NbVCo₃Cu₃ in P4̄m2, No. 115 was studied in GGA-PBEsol, where its ρ_calc equals 9.040 g/cm³, its mean NN distance equals 2.517 Å, its a-axis length equals 3.583 Å, its lattice parameter c equals 7.315 Å and its average of the 12 shortest interatomic distances from the V site equals 2.521 Å.